Calculated properties

Calculations on Ca2Pd3Cu in R-3m with DFT-r2SCAN yield an absorption of a small sphere in water (400 to 700 nm) of 21 μm²/μm³ and an absorption of a small sphere in water (700 to 1350 nm) of 5.8 μm²/μm³.
Calculations on HfTiZn in I4mm with DFT-r2SCAN yield an absorption of a small sphere in water (400 to 700 nm) of 13 μm²/μm³ and an absorption of a small sphere in water (700 to 1350 nm) of 4.5 μm²/μm³.
With DFT-r2SCAN, we obtain for BiPdSnO6 in P-31c an absorption of a small sphere in water (400 to 700 nm) of 11 μm²/μm³ and an absorption of a small sphere in water (700 to 1350 nm) of 5.9 μm²/μm³.
With DFT-r2SCAN, we obtain for CoGaAl in Pnma an absorption of a small sphere in water (400 to 700 nm) of 15 μm²/μm³ and an absorption of a small sphere in water (700 to 1350 nm) of 6.6 μm²/μm³.
With DFT-r2SCAN, we obtain for Cu5Si in Amm2 an absorption of a small sphere in water (400 to 700 nm) of 18 μm²/μm³ and an absorption of a small sphere in water (700 to 1350 nm) of 3.1 μm²/μm³.
With DFT-r2SCAN, we obtain for Cr2MnSnN in P4/mmm an absorption of a small sphere in water (400 to 700 nm) of 17 μm²/μm³ and an absorption of a small sphere in water (700 to 1350 nm) of 5.5 μm²/μm³.
With DFT-r2SCAN, we obtain for MoMnIrGe in F-43m an absorption of a small sphere in water (400 to 700 nm) of 7.5 μm²/μm³ and an absorption of a small sphere in water (700 to 1350 nm) of 2.5 μm²/μm³.
Calculations on Sc3CuAu2In3 in P-62m with DFT-r2SCAN yield an absorption of a small sphere in water (400 to 700 nm) of 15 μm²/μm³ and an absorption of a small sphere in water (700 to 1350 nm) of 3.9 μm²/μm³.
Calculations on TaPd8Zn2 in C2/m with DFT-r2SCAN yield an absorption of a small sphere in water (400 to 700 nm) of 11 μm²/μm³ and an absorption of a small sphere in water (700 to 1350 nm) of 4.1 μm²/μm³.
Calculations on V4C in I41/amd with DFT-r2SCAN yield an absorption of a small sphere in water (400 to 700 nm) of 9.6 μm²/μm³ and an absorption of a small sphere in water (700 to 1350 nm) of 3.4 μm²/μm³.
With DFT-r2SCAN, we obtain for ScCoPtAl in F-43m an absorption of a small sphere in water (400 to 700 nm) of 15 μm²/μm³ and an absorption of a small sphere in water (700 to 1350 nm) of 5.6 μm²/μm³.
With DFT-r2SCAN, we obtain for LaMgRhIn3 in Pmma an absorption of a small sphere in water (400 to 700 nm) of 15 μm²/μm³ and an absorption of a small sphere in water (700 to 1350 nm) of 3.6 μm²/μm³.